{"compound": "La2NiZn", "space_group": "Fm-3m, no. 225", "system": "on the lattice of Y2NiZn", "method": "r²SCAN+rVV10", "density of states within about 0.2 eV of the Fermi energy [states/eV per atom]": 0.789, "mean Fermi speed [10⁵ m/s]": 4.291, "maximum atom-resolved spin moment [Bohr magnetons]": 0.000}
{"compound": "Al4CuPtRh2", "space_group": "R-3m, no. 166", "method": "HSE", "density of states within about 0.2 eV of the Fermi energy [states/eV per atom]": 0.169, "G_Hill [GPa]": 75.68, "Young's modulus E in the Hill approximation [GPa]": 200.4, "elastic tensor component C11 [GPa]": 321.5, "elastic tensor component C12 [GPa]": 133.7, "elastic tensor component C13 [GPa]": 114.7}
{"compound": "RuZn3", "space_group": "Pmmm, no. 47", "method": "HISS", "density of states within about 0.2 eV of the Fermi energy [states/eV per atom]": 0.377, "mean Fermi speed [10⁵ m/s]": 6.837}
{"compound": "MnP-type platinum silicide", "system": "+2.25% shear strain between [010] and [100]", "method": "HSE", "density of states within about 0.2 eV of the Fermi energy [states/eV per atom]": 0.180, "energy difference ΔE with respect to the unstrained lattice [meV/atom]": 1.307, "stress in shear [GPa]": 1.323}